Calculated properties

[DFT-r2SCAN] delta-Ni2Al3 [P-3m1] (remark: not checked against measurements): Sharvin conductance per unit area through the (0001) plane = 0.416 ×10¹⁵ S/m², Sharvin conductance per unit area through the (10-10) plane = 0.568 ×10¹⁵ S/m², Sharvin conductance per unit area through the (11-20) plane = 0.563 ×10¹⁵ S/m², Sharvin conductance per unit area through the (10-11) plane = 0.536 ×10¹⁵ S/m², ballistic conductance per area, mean over all planes = 0.526 ×10¹⁵ S/m²
[DFT-HSE06] A7 phosphorus, relaxed using the r2SCAN functional (remark: without dispersion, so weakly bound layers or chains may lie too far apart): Sharvin conductance per unit area through the (0001) plane = 0.133 ×10¹⁵ S/m², Sharvin conductance per unit area through the (10-10) plane = 0.154 ×10¹⁵ S/m², Sharvin conductance per unit area through the (11-20) plane = 0.158 ×10¹⁵ S/m², Sharvin conductance per unit area through the (10-11) plane = 0.156 ×10¹⁵ S/m²
[DFT-PBEsol] cubic Laves phase Be2Cu (remark: not checked against measurements): Sharvin conductance per unit area through the (001) plane = 0.576 ×10¹⁵ S/m², Sharvin conductance per unit area through the (110) plane = 0.562 ×10¹⁵ S/m², Sharvin conductance per unit area through the (111) plane = 0.554 ×10¹⁵ S/m², ballistic conductance per area, mean over all planes = 0.565 ×10¹⁵ S/m²
[r2SCAN with spin–orbit coupling] Ba5Al5Pb [P-6m2], r2SCAN structure: Sharvin conductance per unit area through the (0001) plane = 0.132 ×10¹⁵ S/m², Sharvin conductance per unit area through the (10-10) plane = 0.150 ×10¹⁵ S/m², Sharvin conductance per unit area through the (11-20) plane = 0.157 ×10¹⁵ S/m², Sharvin conductance per unit area through the (10-11) plane = 0.162 ×10¹⁵ S/m²
[r2SCAN with spin–orbit coupling] Ge3Lu3Ru2 [Cmcm, no. 63], relaxed using the r2SCAN functional, a the shortest axis and c the longest: Sharvin conductance per unit area through the (001) plane = 0.152 ×10¹⁵ S/m², Sharvin conductance per unit area through the (100) plane = 0.307 ×10¹⁵ S/m², Sharvin conductance per unit area through the (010) plane = 0.200 ×10¹⁵ S/m², Sharvin conductance per unit area through the (110) plane = 0.291 ×10¹⁵ S/m², Sharvin conductance per unit area through the (101) plane = 0.297 ×10¹⁵ S/m², Sharvin conductance per unit area through the (011) plane = 0.184 ×10¹⁵ S/m²
[DFT-r2SCAN] ZrBeSi [P63/mmc], r2SCAN structure: Sharvin conductance per unit area through the (0001) plane = 0.185 ×10¹⁵ S/m², Sharvin conductance per unit area through the (10-10) plane = 0.176 ×10¹⁵ S/m², Sharvin conductance per unit area through the (11-20) plane = 0.173 ×10¹⁵ S/m², Sharvin conductance per unit area through the (10-11) plane = 0.178 ×10¹⁵ S/m²
[r2SCAN with spin–orbit coupling] SrGe2 [P-3m1], r2SCAN structure: Sharvin conductance per unit area through the (0001) plane = 0.0435 ×10¹⁵ S/m², Sharvin conductance per unit area through the (10-10) plane = 0.0796 ×10¹⁵ S/m², Sharvin conductance per unit area through the (11-20) plane = 0.0801 ×10¹⁵ S/m², Sharvin conductance per unit area through the (10-11) plane = 0.0691 ×10¹⁵ S/m²
[DFT-HSE06] Sb4Ta5 [I4/m, no. 87], relaxed using the r2SCAN functional: Sharvin conductance per unit area through the (001) plane = 0.335 ×10¹⁵ S/m², Sharvin conductance per unit area through the (100) plane = 0.274 ×10¹⁵ S/m², Sharvin conductance per unit area through the (110) plane = 0.255 ×10¹⁵ S/m², Sharvin conductance per unit area through the (101) plane = 0.328 ×10¹⁵ S/m², Sharvin conductance per unit area through the (111) plane = 0.322 ×10¹⁵ S/m²
[LAK] CaIn2Pt [Cmcm, no. 63], r2SCAN-relaxed structure, a < c < b: Sharvin conductance per unit area through the (001) plane = 0.559 ×10¹⁵ S/m², Sharvin conductance per unit area through the (100) plane = 0.500 ×10¹⁵ S/m², Sharvin conductance per unit area through the (010) plane = 0.363 ×10¹⁵ S/m², Sharvin conductance per unit area through the (110) plane = 0.485 ×10¹⁵ S/m², Sharvin conductance per unit area through the (101) plane = 0.507 ×10¹⁵ S/m², Sharvin conductance per unit area through the (011) plane = 0.523 ×10¹⁵ S/m²
[r2SCAN with spin–orbit coupling] AuHf [P4/nmm, no. 129], relaxed using the r2SCAN functional: Sharvin conductance per unit area through the (001) plane = 0.345 ×10¹⁵ S/m², Sharvin conductance per unit area through the (100) plane = 0.568 ×10¹⁵ S/m², Sharvin conductance per unit area through the (110) plane = 0.546 ×10¹⁵ S/m², Sharvin conductance per unit area through the (101) plane = 0.536 ×10¹⁵ S/m², Sharvin conductance per unit area through the (111) plane = 0.522 ×10¹⁵ S/m²
[RPBE] LaRh3Si2 [P6/mmm, no. 191] (remark: not checked against measurements; the lattice has imaginary phonons at 295 K in one or more functionals): Sharvin conductance per unit area through the (0001) plane = 0.672 ×10¹⁵ S/m², Sharvin conductance per unit area through the (10-10) plane = 0.233 ×10¹⁵ S/m², Sharvin conductance per unit area through the (11-20) plane = 0.235 ×10¹⁵ S/m², Sharvin conductance per unit area through the (10-11) plane = 0.568 ×10¹⁵ S/m², ballistic conductance per area, mean over all planes = 0.420 ×10¹⁵ S/m²
[DFT-PBEsol] base-centered orthorhombic (BCO) nitinol, r2SCAN-relaxed structure, a < c < b: Sharvin conductance per unit area through the (111) plane = 0.400 ×10¹⁵ S/m²
[DFT-r2SCAN] B2 InPd (remark: not checked against measurements): Sharvin conductance per unit area through the (001) plane = 0.833 ×10¹⁵ S/m², Sharvin conductance per unit area through the (110) plane = 0.817 ×10¹⁵ S/m², Sharvin conductance per unit area through the (111) plane = 0.847 ×10¹⁵ S/m², ballistic conductance per area, mean over all planes = 0.829 ×10¹⁵ S/m²
[DFT-PBEsol] GaHfPt [P-62c, no. 190], relaxed using the r2SCAN functional: Sharvin conductance per unit area through the (0001) plane = 0.327 ×10¹⁵ S/m², Sharvin conductance per unit area through the (10-10) plane = 0.119 ×10¹⁵ S/m², Sharvin conductance per unit area through the (11-20) plane = 0.124 ×10¹⁵ S/m², Sharvin conductance per unit area through the (10-11) plane = 0.231 ×10¹⁵ S/m²
[LAK] Al2CuMg [Cmcm, no. 63] (remark: not checked against measurements): Sharvin conductance per unit area through the (111) plane = 0.652 ×10¹⁵ S/m², ballistic conductance per area, mean over all planes = 0.616 ×10¹⁵ S/m²
[DFT-HSE06] NiB [Cmcm], r2SCAN structure, axes a < c < b: Sharvin conductance per unit area through the (111) plane = 0.684 ×10¹⁵ S/m²